Simulation summary

When the reaction OH(surface) + HBr(g) → Br(surface) + H2O(g) on hydroxylated monoclinic ZrO2(-111), with 4.5 bridging OH per nm², after replacing 1.5 OH per nm² by Br (surface area of 1.33 nm² per cell) is calculated with HSE06//r2SCAN+rVV10 (remark: not checked against measurements), the mean reaction energy (from zero up to this coverage) is -0.72 eV and the mean reaction energy (from 0.8 per nm² up to this coverage) is -0.69 eV.

We ran r²SCAN on an O atom (bonded to 3 Ga; 3.14 Å from the defect) at an O vacancy (charge +2; the missing O was bonded to 1 In and 2 Ga; nearest metals Ga at 2.6 Å, In at 2.7 Å, Ga at 3.1 Å, Ga at 3.3 Å and Zn at 3.4 Å) in amorphous In-Ga-Zn oxide (In:Ga:Zn = 1:4:1) (remark: such values missed their lab check; a learned potential made the glass; includes a lasting rearrangement of the glass) and found that its quadrupole coupling C_Q of ¹⁷O is 6.60 MHz and its field-gradient asymmetry η is 0.05.

We ran PBE0-D3(BJ) on the gas-phase reaction InH2F → InH + HF and found that its magnitude of the transition state's imaginary frequency is 1263 cm-1, its In-H distance in the transition state (breaking bond) is 1.751 Å, its In-F distance in the transition state (breaking bond) is 2.203 Å and its F-H distance in the transition state (forming bond) is 1.408 Å.

We ran LAK on r2SCAN geometries on an In atom (bonded to 5 O at 2.04 to 2.38 Å) in amorphous InGaZnO4 (cooled at 270 K/ps) (defect-free, quenched sample 5) (remark: such values missed their lab check, which had only other elements; a learned potential made the glass) and found that its quadrupole coupling C_Q of ¹¹⁵In is 256 MHz.

When the 3C polytype of SiC (F-43m) in which gallium substitutes for 0.926% of the carbon atoms (4.5×10²⁰ dopants per cm³) (periodic charge-neutral doping, pristine r2SCAN lattice constants, SOC not included) is calculated with r²SCAN (remark: not checked against measurements), the band velocity relative to the undoped band's (corrected for the array's band folding, valence band, at the level that one hole per dopant would reach) is 0.97, the spectral weight kept by the unfolded band (valence band, at the level that one hole per dopant would reach) is 79 %, the share of the band on Ga (valence band, at the level that one hole per dopant would reach) is 0.4 % and the share of the band on the replaced atom before doping (valence band, at the level that one hole per dopant would reach) is 0.7 %.

When As-doped 2H-WSe2 (P63/mmc, 6.25% of Se sites substituted, 2.0×10²¹ cm⁻³) (bulk layered compound, periodic impurities in the neutral charge state, lattice vectors from r2SCAN+rVV10 before doping, SOC off) is calculated with r2SCAN on r2SCAN+rVV10 geometries (remark: the same calculation in HSE06 missed its lab check), the calculated change in the band gap on doping (between the host-like band edges) is -0.152 eV.

When the gas-phase ligand-exchange reaction CoCl2 + Al(CH3)3 → Co(CH3)Cl + Al(CH3)2Cl is calculated with ωB97X-D3(BJ), the Co-C distance (new bond in the first product) is 1.96 Å, the Co-C Mayer bond order (new bond in the first product) is 1.05, the Hirshfeld charge on the Co in the first product is 0.51 e, the Al-Cl distance (new bond in the second product) is 2.11 Å, the Al-Cl Mayer bond order (new bond in the second product) is 1.14 and the Hirshfeld charge on the Al in the second product is 0.58 e.

We ran LDA on tetragonal P42/nmc Hf0.5Zr0.5O2 with La substituting 12.5% of the cation sites and charge-compensating vacancies on 3.12% of the O sites (epitaxially strained to the (001) plane of the polar phase at -2% biaxial strain, in its own lowest-energy orientation, single Hf14Zr14La4O62 SQS) (remark: not checked against measurements; the tetragonal cell is distorted, and is tetragonal only on average) and found that its mean optical permittivity is 5.29.

When the SnCl4 adsorption complex on clean Ru(0001) (coverage 0.99 per nm², reacted: split into Sn (on Ru) and 4 × Cl (on Ru), 4 Sn-Cl bonds opened) is calculated with vdW-DF2 (remark: the same calculation in r2SCAN+rVV10 missed its lab check), the reactive adsorption energy from the gas (negative if exothermic) is -4.97 eV.

When Zr(NEtMe)4 adsorbed on Si(110), with one H on each top Si atom (intact molecule, surface coverage 0.60 nm^-2) is calculated with r2SCAN+rVV10 (remark: not checked against measurements), the adsorption energy (negative if bound) is -0.68 eV.

We ran CCSD(T)//ωB97X-D3(BJ) on the gas-phase dissociative ionization e⁻ + SbCl2(OMe) → SbCl2 + OCH3⁺ (rearranged) + 2 e⁻ (remark: not checked against measurements) and found that its thermochemical threshold energy at 0 K is 10.37 eV.

We ran LC-ωPBE-D3(BJ)/SMD//B3LYP-D4 on the aqueous cleavage of the B-N bond of B(OH)2-NHBH2 (a cluster model of boron nitride) by acid hydrolysis with H3O⁺ (3 further explicit waters, etchant at 1 mol/L, associative path) (remark: this method missed its lab check; probably too high, as the hydronium must stay beside the bond) and found that its Gibbs energy of the reactant complex relative to the separated reactants (25 °C) is 35.1 kJ/mol, its Gibbs energy of the first transition state relative to the separated reactants (B-O forms, 25 °C) is 72.2 kJ/mol, its Gibbs energy of the first intermediate relative to the separated reactants (adduct, 25 °C) is 68.7 kJ/mol, its Gibbs energy of the second transition state relative to the separated reactants (H transfer, 25 °C) is 99.8 kJ/mol, its Gibbs energy of the second intermediate relative to the separated reactants (adduct, 25 °C) is 68.1 kJ/mol and its Gibbs energy of the product complex relative to the separated reactants (25 °C) is 6.2 kJ/mol.

When a surface Rh atom (bonded to 9 Rh, and to C and Co of the adsorbate; 0.2 Å above the adsorbate-free surface's top heavy atom; one of 2 alike) beside reacted dicobalt hexacarbonyl tert-butylacetylene (split into C10H10Co2O4 (on Rh) and 2 × CO (on Rh)) on bare Rh(111) (coverage 1.01 per nm²) is calculated with r2SCAN ΔSCF on r2SCAN+rVV10 geometries (remark: its lab check passed, but had no case like this; other products may be lower), the core-level Rh 3d5/2 binding energy (from the Fermi level, calibrated to one measured line) is 306.94 eV, the core-level Rh 3d5/2 binding-energy shift (relative to the substrate's own line) is -0.28 eV, the initial-state part of the Rh 3d5/2 shift (relative to the substrate's own line) is -0.45 eV and the final-state (screening) part of the Rh 3d5/2 shift (relative to the substrate's own line) is 0.17 eV.

We ran r²SCAN on the three-layer twin on (111) in AlN (space group F-43m) (both faces combined, in a supercell with a 53 Å repeat) (remark: not checked against measurements) and found that its calculated band gap narrowing is 0.134 eV, its valence band edge relative to the perfect crystal's is 0.124 eV and its conduction band edge relative to the perfect crystal's is -0.010 eV.

We ran rev-vdW-DF2 on the reaction MoH2Cp2* → MoH2(Cp)* + (Cp)* on Si-terminated hexagonal MoSi2(10-11) (remark: this method missed its lab check; DFT didn't follow the whole path) and found that its activation barrier from the adsorbed reactant is 1.19 eV and its energy of the transition state relative to the gas-phase reactant is -0.05 eV.

When tricarbonyl(trimethylenemethane)ruthenium adsorbed on a full inhibitor layer of butanal (bound by butanal → C4H7O* + H*; 3.8 per nm²) on pristine C54-TiSi2(001) (cell footprint 1.57 nm², gas pressure set to 10 Pa) is calculated with transition-state theory on rev-vdW-DF2//r2SCAN+rVV10 (remark: not checked against measurements; the inhibitors move aside, over an unknown barrier; the slab has a lower form; with estimated vibrations), the log10 of the equilibrium fractional coverage by the intact molecule, ignoring reactions (250 °C) is -8.9.

When iPrOH adsorbed on bare Ta(110) (coverage 0.81 per nm², reacted: split into C3H7O (on Ta) and H (on Ta), 1 O-H bond opened) is calculated with vdW-DF2 (remark: the same calculation in r2SCAN+rVV10 missed its lab check; other products may be lower), the reactive adsorption energy from the gas (negative if exothermic) is -3.07 eV.

We ran PBE0-D3(BJ) on the gas-phase reaction Ga(Me-amd) → Ga + Me-amd (Me-amd: N,N'-dimethylacetamidinato) (remark: not checked against measurements) and found that its bond dissociation enthalpy at 298 K is 343.0 kJ/mol and its reaction entropy at 298 K and 1 bar is 119 J/(mol K).

When the gas-phase ion-pair formation e⁻ + WSCl2 → WCl2⁺ + S⁻ + e⁻ is calculated with ωB97M-V//ωB97X-D3(BJ) (remark: not checked against measurements; a ground state's spin is unsure), the thermochemical threshold energy at 0 K is 11.36 eV.

When S at the Σ17 (530)[001] symmetric tilt grain boundary in bcc Mo (interstitial, 1.15 solute atoms per nm²) is calculated with LAK + Landauer transport (remark: the same calculation in r2SCAN missed its lab check on pure metals' clean boundaries; may not be converged), the specific resistance added to the clean boundary's is -0.035 fΩ m², the specific resistance is 0.902 fΩ m², the mean electron reflection probability is 51.0 % and the Landauer conductance per area is 0.5660 ×10¹⁵ S/m².

We ran HSE06 on V_O near the a-Al2O3/a-InGaZnO4 interface (5.1 Å into the amorphous Al2O3 from interface 2, total charge +2, reaction: H in the O vacancy + H on a nearby anion → the vacancy + H2) (remark: one path at one site in one model; the products have a lower arrangement; not checked against measurements) and found that its reverse barrier is 0.10 eV and its reaction energy (final less initial state) is 0.96 eV.

We ran ωB97M-V//ωB97X-D3(BJ) on the gas-phase dissociative ionization e⁻ + AsH2(OEt) → AsH(OEt) + H⁺ + 2 e⁻ (remark: not checked against measurements) and found that its thermochemical threshold energy at 0 K is 16.41 eV.

We ran LDA on La-doped wurtzite Ga0.75Sc0.25N with La on 12.5% of cation sites (unstressed single-domain crystal, disorder represented by a single Ga30Sc12La6N48 quasirandom cell) (remark: the same calculation in r2SCAN+rVV10 missed its lab check) and found that its piezoelectric constant d33 is 18.9 pm/V, its piezoelectric constant d31 is -7.8 pm/V, its piezoelectric constant d15 is -6.6 pm/V and its piezoelectric constant d33,f of a clamped film (along c) is 10.24 pm/V.

When an amorphous Al2O3 layer between Mo(110) electrodes (IF2) is calculated with LAK (remark: one small model of the interface; the same calculation in HSE06 failed its lab check), the electron barrier from the Fermi level to the oxide's CBM is 1.45 eV.

When an ordered monolayer of the aminosilane C14H16F17NSi (O-H* + R-SiMe2(NMe2) → O-SiMe2R* + HNMe2, R = 1H,1H,2H,2H-perfluorodecyl) on (0001) face of α-quartz (SiO2) carrying 9.7 geminal silanol groups per square nanometre (packing density 2.44 molecules/nm², 2 per supercell) is calculated with rev-vdW-DF2 (remark: not checked against measurements), the reaction energy per molecule (from the uncoated surface and the gas, negative if favourable) is -1.03 eV and the reaction energy per area (from the uncoated surface and the gas, negative if favourable) is -2.5 eV/nm².

We ran HSE06 ΔSCF on r2SCAN geometries on a Ga atom (neighbours O at 1.82, 1.85, 1.85 and 1.89 Å; nearest metal Zn at 2.97 Å) in amorphous oxide with a metal composition of In:Ga:Zn = 1:1:2 (quenched sample no. 2, free of defects) (remark: not checked against measurements; a learned potential made the glass) and found that its core-level Ga 2p binding-energy shift (relative to its element's mean in the defect-free film) is -0.09 eV.

We ran B2GP-PLYP-D3(BJ)//ωB97X-D3(BJ) on the gas-phase dissociative electron attachment e⁻ + Se(NEtMe)(OH) → Se(OH) + NEtMe⁻ (remark: not checked against measurements) and found that its thermochemical threshold energy at 0 K is 1.66 eV.

We ran HSE06 on r2SCAN geometries on Sb-substituted 3C-SiC (F-43m) at a doping level of 1.5×10²¹ atoms/cm³ (3.12% of C lattice positions) (periodic charge-neutral doping, pristine r2SCAN lattice constants, SOC not included) (remark: this method missed its lab check) and found that its optical effective mass (undoped host with as many electrons in rigid bands) is 0.362 m_e and its unscreened plasma energy (undoped host with as many electrons in rigid bands) is 2.40 eV.

When the gas-phase reaction AlH2(OEt) → AlH + EtOH is calculated with transition-state theory on ωB97M(2)//PBE0-D3(BJ) (remark: not checked against measurements), the log10 of the high-pressure rate constant in s⁻¹ (200 °C) is -20.0, the log10 of the high-pressure rate constant in s⁻¹ (300 °C) is -14.2 and the log10 of the high-pressure rate constant in s⁻¹ (400 °C) is -10.0.

We ran scalar-relativistic Hartree-Fock on the C–Pt pair (neutral atoms, isolated) (lowest state identified, atoms colliding head-on, vs. initial relative kinetic energy) (remark: not checked against measurements) and found that its distance of closest approach (at 300 eV) is 0.653 Å, its distance of closest approach (at 1000 eV) is 0.4485 Å and its distance of closest approach (at 3000 eV) is 0.2987 Å.

We ran harmonic transition-state theory on RPBE//rev-vdW-DF2 on the elementary step Nb(CO)2* + * → Nb(CO)* + CO* on Si-terminated NbSi2(10-12) (remark: the barrier may be too low, as DFT didn't follow the whole path) and found that its log10 of the forward rate constant in s⁻¹ (200 °C) is 4.9, its log10 of the forward rate constant in s⁻¹ (300 °C) is 6.2 and its log10 of the forward rate constant in s⁻¹ (400 °C) is 7.1.

We ran HSE06 (partly with r2SCAN force constants) + T-matrix and Boltzmann transport on Si on N's site in BN (space group F-43m) (charge -1, no free-carrier scattering, 1e20 defects/cm³) (remark: the same calculation in r2SCAN missed its lab check on dopants that give free carriers; the defect's scattering is probably a little low) and found that its mean phonon-defect scattering rate from the force-constant change alone (3 THz) is 0.045 ns⁻¹, its mean phonon-defect scattering rate from the force-constant change alone (4 THz) is 0.15 ns⁻¹, its mean phonon-defect scattering rate from the force-constant change alone (6 THz) is 0.82 ns⁻¹, its mean phonon-defect scattering rate from the force-constant change alone (8 THz) is 3.0 ns⁻¹, its mean phonon-defect scattering rate from the force-constant change alone (12 THz) is 23 ns⁻¹ and its mean phonon-defect scattering rate from the force-constant change alone (16 THz) is 120 ns⁻¹.